Compound	Space group	System	Method	Result
Co3Cu4	R3m	(11-20) surface, 6.2 Å film	DFT (r2SCAN)	mean NN distance 2.401 Å; z_max − z_min of the slab's atomic positions 4.932 Å; shortest interatomic contact 2.325 Å
As1 Ba1 Ca1 Cd1 P1	#36	(100) surface plane, 8.7 Å thin film	hybrid DFT (HSE06)	mean NN distance 2.768 Å; z_max − z_min of the slab's atomic positions 6.706 Å; shortest interatomic contact 2.583 Å
Sc₃Ta₂NbC₆ (scandium tantalum niobium carbide)	#12	(010) surface plane, 14.3 Å thin film	DFT (r2SCAN)	mean NN distance 2.177 Å; z_max − z_min of the slab's atomic positions 12.76 Å; shortest interatomic contact 2.041 Å
intermetallic V₅Mo₃	#123	(110) surface plane, 4.3 Å thin film	DFT (r2SCAN)	mean NN distance 2.434 Å; z_max − z_min of the slab's atomic positions 2.187 Å; shortest interatomic contact 2.408 Å
HfTiGe₄ (hafnium titanium germanide)	#38	(010) surface plane, 3.7 Å thin film	DFT (PBEsol)	mean NN distance 2.563 Å; z_max − z_min of the slab's atomic positions 3.711 Å; shortest interatomic contact 2.540 Å
intermetallic NbRh₅	#65	(100) surface plane, 5.7 Å thin film	DFT (r2SCAN)	mean NN distance 2.639 Å; z_max − z_min of the slab's atomic positions 3.754 Å; shortest interatomic contact 2.608 Å
intermetallic CoSn₄	#68	(010) surface plane, 17.2 Å thin film	DFT (PBEsol)	mean NN distance 2.644 Å; z_max − z_min of the slab's atomic positions 14.30 Å; shortest interatomic contact 2.605 Å
ZnMoF₆ (zinc molybdenum fluoride)	#12	two-dimensional (2D) nanosheet, 1L	r²SCAN+rVV10	mean NN distance 1.967 Å; thickness between the outermost atoms 2.474 Å; length of lattice vector a 6.291 Å; cell length b 7.931 Å